Computed values

Task: estimate the PBEsol result for the tetragonal Rb2OsO4 (101) surface in I-42m (film 5.1 angstroms in thickness).
Answer: specific surface energy 0.12 J/m^2

Q: What does HSE06 give for the monoclinic CaAuGa (110) surface in C2/m (film 7.8 angstroms in thickness) (remark: doubtful: it includes the strain energy of another functional's geometry)?
A: The specific surface energy is 1.18 J/m^2.

Q: What does r²SCAN give for the orthorhombic HfW2TiO8 (001) surface in Immm (film 6.9 angstroms in thickness)?
A: The specific surface energy is 1.05 J/m^2.

Q: What does r²SCAN give for the tetragonal YSc2Ir3 (101) surface in P4/mmm (film 12.3 angstroms in thickness)?
A: The specific surface energy is 2.14 J/m^2.